DFT results

compound, space group, system, functional, remark, result
HfZr2S3Se3, "Cm, #8", -, PET-MAD-S 1.6 (machine-learned potential), doubtful: it includes the strain energy of another functional's geometry, formation energy -1.69 eV per atom
Sn2Si3, I-4m2, -, r2SCAN, -, formation energy 0.16 eV per atom
YVO4, I41/amd, "Ta substituting for Y, 1 in 6", PBEsol, -, substitution energy 4.71 eV
MgPt3, Pm-3m, "(111) surface, 4.5 Å film", PBEsol, -, surface energy 1.79 J/m²
titanium, "P6/mmm, #191", "lithium substitutional (LiTi) (14-fold site), 11.1% Li", r2SCAN, -, density of states within about 0.4 eV of the Fermi level 1.075 states/eV per atom
diindium selenide, "C2/m, #12", -, SOGGA, doubtful: it includes the strain energy of another functional's geometry, formation energy -0.25 eV per atom
Ta2WSi2, "P4/mbm, #127", -, PBEsol, -, lowest optical phonon at the zone centre (negative if imaginary) 95.01 cm⁻¹
MgPdAuZn, "F-43m, #216", "(110)-oriented surface, 11.1 Å film", LDA, doubtful: it includes the strain energy of another functional's geometry, surface energy 1.24 J/m²
GeAsSe, C2/m, "sheet, 2 layers", r²SCAN+D3(BJ), -, ionization potential 4.94 eV
ZrInSn2, "P4/mmm, #123", "(110)-oriented surface, 5.5 Å film", mBEEF, -, calculated band gap 0.00 eV
TiV2Mn, "Immm, #71", "neutral vanadium-on-manganese antisite, 36-atom cell", v2-sregTM, -, density of states within about 0.4 eV of the Fermi level 1.077 states/eV per atom
GaAl4N2P3, I-4m2, "Pb substituting for Al (site 1 of 2), 1 in 20", r2SCAN, -, net spin moment of the cell 0.926 μB; largest spin moment on one atom 0.156 μB
Sc3GaN4, Pmmm, "Zr substituting for Sc (site 3 of 4), 16.7% Zr", LDA, -, calculated gap between filled and empty levels 0.000 eV
Ni11AsSi4, "P4/mmm, #123", middle pair, PBEsol+DMFT, -, largest lasting moment of a d shell in the paramagnet 0.096 μB; largest instantaneous moment of a d shell 1.002 μB
Ta2WTiC4, -, "(100) surface slab, about 9 Å thick, with V for the outermost Ti", HSE06, -, density of states within about 0.2 eV of the Fermi level 0.280 states/eV per atom
Ge5Si, "C2/m, #12", -, r2SCAN, -, lattice constant a 13.19 Å; lattice constant b 3.984 Å; lattice constant c 11.25 Å
SrPd2Ga, P63/mmc, -, SevenNet-l3i5 (machine-learned potential), -, elastic constant C44 16.29 GPa; Poisson's ratio (Hill average) 0.349; longitudinal speed of sound in a polycrystal 3.573 km/s; transverse speed of sound in a polycrystal 1.720 km/s; elastic Debye temperature 204.6 K
LaY3Si4, "Cm, #8", -, r2SCAN, -, mean distance from La to its 6 nearest neighbours 3.098 Å
Hf5AlPb2, "I4/mcm, #140", "(101)-oriented surface, 12.3 Å film", PBEsol, -, work function 3.82 eV
Y3Ru2Au, "P4/mmm, #123", "(110)-oriented surface, 7.2 Å film", HSE06, -, calculated band gap 0.00 eV
rhombohedral BiAlO3, -, -, LDA, -, calculated widest gap near the Fermi level 2.586 eV; calculated gap between filled and empty levels 2.586 eV
thorium(IV) carbide, -, "(001) surface slab, about 8 Å thick", v2-sregTM, -, density of states within about 0.2 eV of the Fermi level 0.404 states/eV per atom
Zr4PtGa, I422, "(100) surface, 6.7 Å film", PBEsol, -, density of states within about 0.2 eV of the Fermi level 0.909 states/eV per atom
Fe2Pt5Ge, Pbam, "Si substituting for Ge, 1 in 4", PBEsol+DMFT, -, largest lasting moment of a d shell in the paramagnet 2.817 μB; largest instantaneous moment of a d shell 2.956 μB
Hf2Sn2S5Se3, "Pm, #6", -, r2SCAN, -, calculated widest gap near the Fermi level 0.888 eV; calculated gap between filled and empty levels 0.888 eV
Sc4Ir3Ni, "I4/mmm, #139", "iron replacing iridium (FeIr) (site 1 of 2), 1 in 12", PBEsol, -, density of states within about 0.4 eV of the Fermi level 0.438 states/eV per atom
Mg5LaY2, I4/mmm, -, PET-OMAD-S (machine-learned potential), -, shear modulus (Hill average) 17.89 GPa; Young's modulus (Hill average) 46.30 GPa; elastic constant C11 73.37 GPa; elastic constant C12 5.32 GPa; elastic constant C13 32.56 GPa; elastic constant C33 49.11 GPa
HfTaSe3Te, "P3m1, #156", "antimony replacing tellurium (SbTe), 1 in 4", vdW-DF2, doubtful: it includes the strain energy of another functional's geometry, substitution energy 0.74 eV
Ba2CaTaO6, "C2/m, #12", "(010)-oriented surface, 11.9 Å film", WC, -, density of states within about 0.2 eV of the Fermi level 0.952 states/eV per atom
La2Ir3CoSi4, "P-4m2, #115", "neutral silicon-on-iridium antisite (SiIr) (site 1 of 3), 30-atom cell, from the pure elements", HSE06, doubtful: it includes the strain energy of another functional's geometry, formation energy 2.63 eV
PbVAsO6, P312, "(11-20) surface, 7.5 Å film", HSE06, -, surface energy 0.29 J/m²
CoPt4Ni, P4/mmm, -, PET-OMat-S (machine-learned potential), -, bulk modulus 208 GPa